According to PBEsol, Zn8AuAg3Zr4 in No. 44 has an average DOS within approximately ±0.4 eV of the Fermi level of 0.499 states/eV per atom and an E_mix (ref. ZrAuZn2 and ZrAgZn2, both Cmcm) of 1.037 meV per atom.

At the r²SCAN+SOC level, La2Pd3TiSn4 in C222 shows an average DOS within approximately ±0.4 eV of the Fermi level of 0.500 states/eV per atom.

At the HSE06 level, Sn6Au3Ni2Pd in No. 164 shows an average DOS within approximately ±0.4 eV of the Fermi level of 0.333 states/eV per atom.

At the r²SCAN+SOC level, the point defect Mg(Al) in D03 AlCu3 (1 out of 8) shows an average DOS within approximately ±0.4 eV of the Fermi level of 0.262 states/eV per atom.

According to PBEsol, the point defect Sb(Sn) (site 5 of 5) in ordered Sn0.5Ge0.4Si0.1 in No. 8 (6.67% Sb substitution) has an average DOS within approximately ±0.4 eV of the Fermi level of 0.198 states/eV per atom.

At the PBEsol level, the point defect Bi(Sn) (site 2 of 4) in SnGe2 in No. 25 (1 out of 8) shows an average DOS within approximately ±0.4 eV of the Fermi level of 0.210 states/eV per atom.

At the HSE06 level, HgIn4SeTe2 in No. 10 shows an average DOS within approximately ±0.4 eV of the Fermi level of 0.317 states/eV per atom.

According to HSE06, AlY3N in No. 63 has an average DOS within approximately ±0.4 eV of the Fermi level of 0.549 states/eV per atom.